DFT results

With PBEsol, we obtain for V_Si–Te_Si in 3C-carborundum (lowest-energy structure on the migration pathway) (remark: a rival form or path lies close; not checked against measurements) a charge-state +1 relaxation volume, Fermi level pinned to the valence band edge of -2.0 Å³ and a relaxation volume at charge +1, Fermi level at the bottom of the conduction band of -2.6 Å³. With DD-r2SCAN, we obtain for S_O–Ca_Hf in monoclinic hafnium(IV) oxide (ground-state configuration in each charge state) (remark: not checked against measurements) a charge-state -2 relaxation volume, Fermi level pinned to the valence band edge of 11.8 Å³, a relaxation volume at charge -2, Fermi level at the bottom of the conduction band of 9.3 Å³, a strain derivative of the defect formation energy, dE_f/dε, for biaxial tension in the (001) plane, q = -2, EF at the VBM of -489 meV/% and a rate of change of formation energy with axial tensile strain, stress applied along [100] only, charge -2, electron chemical potential at the valence band maximum of -134 meV/%. With HSE06, we obtain for F on O's site next to Zn on Al's site in alpha-Al2O3 [R-3c] (in its lowest form at each charge) (remark: not checked against measurements) a charge-state +1 relaxation volume, Fermi level pinned to the valence band edge of 7.2 Å³ and a relaxation volume at charge +1, Fermi level at the bottom of the conduction band of 15.4 Å³. With HSE06, we obtain for V_N–Fe_Ga in hexagonal gallium mononitride (ground-state configuration in each charge state) (remark: not checked against measurements) a charge-state +1 relaxation volume, Fermi level pinned to the valence band edge of -0.4 Å³, a relaxation volume at charge +1, Fermi level at the bottom of the conduction band of 5.7 Å³, a strain derivative of the defect formation energy, dE_f/dε, for biaxial tension in the (001) plane, q = +1, EF at the VBM of -23 meV/%, a lowest slope of formation energy vs. tensile strain among defect orientations, uniaxial stress along [100], charge +1, Fermi level at the valence band maximum of -10 meV/% and a max. dE_f/dε over orientations (uniaxial stress ∥ [100], tensile ε > 0, q = +1, EF = E_VBM) of -3 meV/%.